At the r2SCAN level, an O atom (bonded to 1 In, 1 Ga and 1 Zn; 2.74 Å from the defect) at interstitial H (charge -1; as H on metal; nearest metals In at 1.8 Å, Zn at 2.0 Å, In at 2.2 Å, In at 2.7 Å and Zn at 2.8 Å) in amorphous form of InGaZnO$_4$ (remark: not checked against measurements; a learned potential made the glass; usually not the lowest form at this charge; without the cell's charged background, about 0.2 eV higher per unit of positive charge; with the core hole its sign may differ) shows an initial-state contribution to the O 1s binding energy shift from the average over O atoms in the defect-free film of -0.05 eV and an initial-state ΔBE(O 1s) vs. the same atom without the defect of -0.15 eV. At the r2SCAN level, an O atom (neighbours Zn at 1.88 Å (which has 4 O), In at 2.12 Å (6 O), In at 2.17 Å (6 O), In at 2.60 Å (5 O); 2.65 Å from the defect) at interstitial H (charge -1; as H on metal; nearest metals In at 1.9 Å, In at 1.9 Å, Zn at 3.5 Å, Zn at 3.5 Å and In at 3.6 Å) in amorphous In-Ga-Zn-O (In:Ga:Zn = 4:2:3) (remark: not checked against measurements; a learned potential made the glass; usually not the lowest form at this charge; includes a lasting rearrangement of the glass; without the cell's charged background, about 0.2 eV higher per unit of positive charge; with the core hole its sign may differ) shows an initial-state contribution to the O 1s binding energy shift from the average over O atoms in the defect-free film of -0.47 eV and an initial-state ΔBE(O 1s) vs. the same atom without the defect of -0.38 eV.